DFT results

Mg2NO2Ti in I4/mmm, #139 / r2SCAN+rVV10 / heat of formation -2.57 eV/atom
hexagonal InNi2 in P6_3/mmc, #194 / r2SCAN / heat of formation 0.00 eV/atom
LiMoP in Pmmn / r2SCAN / heat of formation -0.59 eV/atom
BiNaSeTe in R3m, #160 / r2SCAN+rVV10 / heat of formation -0.74 eV/atom
CuHfKSe2Te in Cmcm, #63 / r2SCAN+rVV10 / heat of formation -1.14 eV/atom
BeHoSi in I4_1md, #109 / r2SCAN / heat of formation -0.68 eV/atom
Cu6Ge in R-3m, #166 / r2SCAN / heat of formation 0.04 eV/atom
N48RuW7Zr24 in Cm, #8 / r2SCAN / heat of formation -1.37 eV/atom
B4Mo in R-3m, #166 / r2SCAN+rVV10 / heat of formation -0.23 eV/atom
CsLiCN2 in P4/nmm / r2SCAN+rVV10 / heat of formation -0.66 eV/atom
SnV2W9 in I4/mmm, #139 / r2SCAN / heat of formation -0.03 eV/atom
GaN3Ra3 in Cmce, #64 / r2SCAN / heat of formation -0.38 eV/atom
Al33Co13Ti12Zn in P4/mmm, #123 / r2SCAN / heat of formation -0.49 eV/atom
CuAg5 in Cmmm / r2SCAN / heat of formation 0.06 eV/atom
AgCu3Na4Pt4 in C2/m, #12 / r2SCAN / heat of formation -0.23 eV/atom
CsMo30P24Sb12 in Pm, #6 / r2SCAN+rVV10 / heat of formation -0.50 eV/atom
Ta5Se11 in Cmcm / r2SCAN+rVV10 / heat of formation -0.86 eV/atom
BiS3Sb in Pnma, #62 / HSE06+D3 / heat of formation -0.37 eV/atom
RbScAl4CSe6 in F-43m / r2SCAN+rVV10 / heat of formation -1.17 eV/atom
Li8Hf3TiN8 in P3m1 / r2SCAN / heat of formation -1.31 eV/atom
CaLa2S4 in I-42d, #122 / r2SCAN / heat of formation -2.49 eV/atom
AsNi2Sb in Pmmn, #59 / r2SCAN / heat of formation -0.26 eV/atom
CoGeLa in P4/nmm, #129 / r2SCAN / heat of formation -0.60 eV/atom
NRuW2 in P-6m2, #187 / r2SCAN / heat of formation -0.27 eV/atom